In4C (space group P-3m1, No. 164)
functional: r2SCAN
net magnetization: 0.00 Bohr magnetons per atom